Formula; Symmetry; System; Method; Remark; Result
short-circuited Pt(001)/BaTiO₃(001)/Pt(001) capacitor with a tetragonal P4mm film; -; 17 cation planes (TiO₂ termination), fcc Pt in-plane strained to match the film, abrupt single-domain, top-side terminal cations entirely replaced by Sn, P up with the top interface on its head side; r2SCAN+rVV10; not checked against measurements; "out-of-plane zero-field polarization of the structure at the film center 42.5 μC/cm2; electric flux density at the center of the film 44.3 μC/cm2; strain normal to the interface at the film's mid-thickness, taking bulk with the same in-plane lattice as zero 0.9 %; bulk ⟨Δz⟩ (mean out-of-plane polar cation–anion offset) 0.14 Å"
amorphous oxide of In and Zn in the atomic ratio 1:3; -; "Zn atom (bonded to 3 O; to 5 O without the defect; 1.85 Å from the defect) at an O vacancy holding one H (charge -1; as H on metal; the missing O was bonded to 1 In and 3 Zn; nearest metals In at 1.7 Å, Zn at 1.9 Å, Zn at 2.0 Å, Zn at 2.2 Å and Zn at 3.1 Å)"; r²SCAN; "not checked against measurements; a learned potential made the glass; it may ionize in a larger cell; metals trap two of the electrons, and in HSE06 such forms are almost never as stable as charge +1; without the cell's charged background, about 0.2 eV higher per unit of positive charge; with the core hole its sign may differ"; "initial-state contribution to the Zn 1s binding energy shift from the average over Zn atoms in the defect-free film 0.55 eV; initial-state ΔBE(Zn 1s) vs. the same atom without the defect 0.55 eV"
amorphous 3:1:2 indium-gallium-zinc oxide; -; "In atom (bonded to 5 O; 2.69 Å from the defect) at an O vacancy holding one H (charge +1; as H on metal; the missing O was bonded to 3 In and 1 Ga; nearest metals Ga at 1.9 Å, In at 2.2 Å, In at 2.3 Å, In at 2.7 Å and Zn at 3.0 Å)"; HSE06 on r2SCAN geometries; "such values missed their lab check, which had only other elements; a learned potential made the glass"; ¹¹⁵In quadrupolar coupling constant C_Q 155 MHz
a shorted capacitor of polar (Pca21) Hf0.5Zr0.5O2 (001) between Ti-ended TiN(111) electrodes; -; 8 cation planes thick, ordered alloy, rock-salt TiN strained to fit the film, abrupt single-domain model, polarization counted from cubic fluorite, with 1/2 O added for each outermost cation at its top interface, at the top electrode; PBEsol on r2SCAN+rVV10 geometries; "the same calculation in r2SCAN+rVV10 missed its lab check; electrons in the film probably pin an interface's barrier; includes any change in the interface's bonding"; n-type SBH difference between polarization states (away from minus toward the electrode) 0.22 eV
4H-SiC; P6₃mc; complex of a Si monovacancy and a S dopant on a C site, 4H polytype, charge +1, spin 3/2, on the hexagonal site of Si and the quasi-cubic site of C, about Cs symmetry, nucleus: S with 3 Si at 2.19 to 2.20 Å, part of the defect, 3.01 Å from the atom with the most spin; DD-PBE0 on HSE06 geometries; "a state with opposed spins is lower; the ground state is unsure"; "quadrupole coupling constant (QCC) eQV_zz/h for sulfur-33 7.24 MHz; local spin population from Voronoi analysis 0.103 electrons"
amorphous 2:3:1 indium-gallium-zinc oxide; -; "In atom (neighbours O at 2.08, 2.12, 2.15 and 2.30 Å; H at 1.82 Å; nearest metal Ga at 3.18 Å; 1.82 Å from the defect) at an O vacancy holding two H (charge 0; as two H on metals; the missing O was bonded to 2 In and 2 Ga; nearest metals Ga at 2.2 Å, In at 2.3 Å, In at 2.4 Å, Ga at 2.5 Å and In at 3.4 Å)"; r²SCAN; "such values missed their lab check, which had only other elements; a learned potential made the glass"; "¹¹⁵In quadrupolar coupling constant C_Q 136 MHz; EFG tensor asymmetry 0.45"
pristine TiN (100) facet; -; "surface N atom (bonded to 5 Ti, and to W of the adsorbate; level with the adsorbate-free surface's top heavy atom) beside reacted WCl6 (split into Cl4W (on N and Ti) and 2 × Cl (on Ti)), 0.86 nm⁻² coverage"; RPBE ΔSCF on r2SCAN+rVV10 geometries; "its lab check passed, but had no case like this; other products may be lower"; "N 1s binding energy (referenced to the Fermi level, calibrated to one measured line) 397.95 eV; N 1s BE shift from the substrate signal 0.73 eV"
w-AlN; -; Pt dopant on an Al site, charge -2, spin 1/2, about C1 symmetry, nucleus: N with 3 Al at 1.80 to 1.84 Å and 1 Pt at 2.06 Å, 2.06 Å from the atom with the most spin; r2SCAN on HSE06 geometries; -; "¹⁴N quadrupole coupling constant e²qQ/h 1.77 MHz; local spin population from Voronoi analysis 0.068 electrons"
HF/H₃O⁺-mediated aqueous Si-O bond scission in Si(C₂H₅)(CH₃)₂-OSiH₃, modelling a silylated oxide or a low-k film; -; direct reaction with 1 M pre-associated etchant without forming an adduct, 3 extra explicit solvent waters; r2SCAN-D4/SMD//B3LYP-D4; this method missed its lab check; "Gibbs free energy of activation ΔG‡ at 25 °C for the greatest climb from the reactants or any previously reached minimum 86.1 kJ/mol; per-bond log10 TST rate (rate in s⁻¹) for 1 M preassociated etchant at T = 25 °C -2.3"
the reaction MoOCl4* → MoCl4* + O* on Mo(110) precovered with 5.3 CO per nm²; -; 1.12 nm² cell; r2SCAN+rVV10//rev-vdW-DF2; "the same calculation in rev-vdW-DF2 missed its lab check on clean surfaces' barriers; a pose with a barely broken bond is lower; an adsorbed state may be short-lived; it may split as it lands; the saddle has no imaginary mode on a rigid slab; the layer rearranges into a higher form than its reference, and a lower one may exist; further bonds break past the saddle"; E_a from the adsorbed reactant 0.03 eV
Si(110) with an overlayer of SiO₂; -; "Si atom (bonded to 3 Si at 2.35 to 2.42 Å; 3.5 Å from the defect's centre; 6.8 Å into the Si from the other interface) at a Si vacancy (charge -2; 8.6 Å into the Si from the interface) in a stack"; HSE06 ΔSCF; "atoms' shifts narrowly missed their lab check; one small model of the interface; the frozen core made Si's shifts 12% too large in test molecules"; Si 2p binding energy shift with respect to the average in the interior of defect-free silicon -1.08 eV
hydroxylated MgO(111) surface with 13.1 bridging OH groups per nm²; -; "C atom (in C5H5MgO3; bonded to H, O and 2 C; one of 2 alike) of the adsorbed product of the step O-Mg(C5H5)* + O3 → O-Mg(C5H5O3)* (earlier: MgCp2 binds at O-H and loses Cp as CpH), 1.09 nm⁻² coverage"; HSE06 ΔSCF on r2SCAN+rVV10 geometries; "its lab check passed, but had no case like this; the product may have lower forms"; C 1s core ionization energy (relative to the vacuum level of the surface with no adsorbate, calibrated using one experimental peak) 289.46 eV
titanium at the coincidence-lattice interface between the (111) face of Cu and the (110) face of Mo; -; one solute per 1.11 nm² of interface, lattice-matched at 10:8 surface cells with a 5.3° twist, mismatch strain of 0.3% and -1.7% taken up by Mo; r²SCAN; "not checked against measurements; an idealized interface, with no sites tried inside the Mo"; impurity segregation energy from substitutional solution in bulk copper, energetically most favourable site (negative if bound) -0.56 eV
amorphous 5:1:6 indium-gallium-zinc oxide; -; "O atom (bonded to 1 In and 3 Zn; 3.65 Å from the defect) at an O vacancy holding one H (charge +1; as H on metal; the missing O was bonded to 2 In and 1 Ga; nearest metals Ga at 1.8 Å, In at 2.5 Å, In at 2.5 Å, Zn at 3.2 Å and In at 3.6 Å)"; r²SCAN; "not checked against measurements; a learned potential made the glass; without the cell's charged background, about 0.2 eV higher per unit of positive charge; with the core hole its sign may differ"; "initial-state contribution to the O 1s binding energy shift from the average over O atoms in the defect-free film 0.34 eV; initial-state ΔBE(O 1s) vs. the same atom without the defect 0.04 eV"
O interstitial in the interfacial region of Al₂O₃ on Ga-terminated (001) GaAs; -; 6.2 Å into the amorphous Al2O3 from interface 1, the upper cation-terminated (001) face of GaAs against Al2O3, bonded to 1 Al + 1 O at charge 0, bonded to 3 Al at charge -2; TASK; "one site in one model; shallow levels aren't counted; the defect moves or rebonds away from this site; its depth differs with its charge"; q (E_VBM ≤ E_F ≤ E_CBM, GaAs) -2 e
amorphous 2:1:3 indium-gallium-zinc oxide; -; "O atom (bonded to 1 In, 1 Ga and 2 Zn; 3.05 Å from the defect) at an O vacancy holding one H (charge -1; as H on metal; the missing O was bonded to 2 In, 1 Ga and 1 Zn; nearest metals In at 2.0 Å, In at 2.2 Å, Zn at 2.5 Å, Ga at 3.0 Å and Zn at 3.1 Å)"; r²SCAN; "such values missed their lab check; a learned potential made the glass; metals trap two of the electrons, and in HSE06 such forms are almost never as stable as charge +1"; "C_Q (e²qQ/h) of ¹⁷O 1.68 MHz; EFG tensor asymmetry 0.84"
the reaction Ru(Me-amd)2(CO)2* → Ru(CH3NC(CH3)NCH2)(Me-amd)(CO)2* + H* on Ru(0001) precovered with 5.7 CO per nm²; -; 1.59 nm² cell, Me-amd: N,N'-dimethylacetamidinate; rev-vdW-DF2; "this method missed its lab check on clean surfaces' barriers; the clean surface was searched harder than the layer"; coverage-induced shift of the transition-state energy from its clean-surface value, both relative to the gas phase 0.28 eV
monoclinic ZrO₂; -; complex of a Ta dopant on a Zr site and a N dopant on an O site, charge +1, spin 1/2, on the O site with 3 Zr at a mean 2.09 Å, about C1 symmetry, nucleus: Zr with 6 O at 2.06 to 2.25 Å and 1 N at 2.18 Å, 2.18 Å from the atom with the most spin; PBEsol on HSE06 geometries; this charge is never the stable one; local spin population from Voronoi analysis 0.003 electrons
amorphous In-Ga-Zn oxide (In:Ga:Zn = 1:2:1); -; "Zn atom (neighbours O at 1.92, 1.93 and 1.95 Å; H at 1.71 Å; nearest metal Ga at 3.12 Å; 1.71 Å from the defect) at an O vacancy holding one H (charge +1; as H on metal; the missing O was bonded to 2 In, 1 Ga and 1 Zn; nearest metals Zn at 2.0 Å, In at 2.2 Å, In at 2.3 Å, Ga at 2.5 Å and In at 3.3 Å)"; HSE06 on r2SCAN geometries; "such values missed their lab check; a learned potential made the glass"; "⁶⁷Zn quadrupolar coupling constant C_Q 13.3 MHz; EFG tensor asymmetry 0.63"
reaction Al(CH3CH(CH2)CH3)3I* + ZrI3* → Al(CH3CH(CH2)CH3)2I* + Zr(CH3CH(CH2)CH3)I3* on Al-terminated D023-ZrAl3(110); -; -; harmonic transition-state theory on optB88-vdW//rev-vdW-DF2; the same calculation in rev-vdW-DF2 missed its lab check on barriers; log₁₀(k_−1/s⁻¹), reverse step, per site with θ = 1 for each reacting adsorbate, T = 300 °C -1.1
F-terminated amorphous HfO₂ (6.7 F nm⁻²); -; Cl atom (bonded to B) of intact adsorbed BCl3, 0.84 nm⁻² coverage; HSE06 ΔSCF on r2SCAN+rVV10 geometries; "its lab check passed, but had no case like this; one small patch, and a learned potential made the glass; the surface is metastable, as it has a lower form"; Cl 2p3/2 core ionization energy (relative to the vacuum level of the surface with no adsorbate, calibrated using one experimental peak) 204.56 eV
surface reaction cyclo[CH(CH₃)CH₂N(CH₃)₂SiO](ads) → SiOCH(CH₂N(CH₃)₂)(CH₃)(ads) on Ni(111); -; -; optB88-vdW//rev-vdW-DF2; "the same calculation in rev-vdW-DF2 missed its lab check; the surface itself rearranges; further bonds break past the saddle"; E_a from the adsorbed reactant 2.45 eV
(001)-oriented polar orthorhombic HfO₂ (space group Pca2_1) between short-circuited (111)-oriented platinum electrodes; -; 8 cation monolayers, single-domain state, abrupt contacts to face-centred cubic Pt strained onto the film, P defined relative to centrosymmetric cubic fluorite; TASK on r2SCAN+rVV10 geometries; "not checked against measurements; the electrode is strained by up to 6.2%; an electrode reconstructed"; normal component of the electric field within the film (negative if directed against the polarisation) 3.3 MV/cm
thermal ALD of RhSi on Si-terminated MnP-type RhSi(011) (b < a < c) using [RhCl(CO)₂]2 followed by SiH₃Cl; -; doses: 10 Pa for 2 s then 100 Pa for 10 s, with 5 s purges; a mean-field microkinetic model on optB88-vdW//rev-vdW-DF2 (worse than guessing on published processes); "this model missed its lab check; growth from the precursor alone may be false; the model has no sink for the precursor's carbon, so any that stays limits growth; some by-products' volatility is assumed; saturation is unsure, as dense layers rebuild the surface; a dose's limit may be the assumed depth at some temperatures"; lower bound of the atomic layer deposition temperature window, scanned over 50–400 °C 100 °C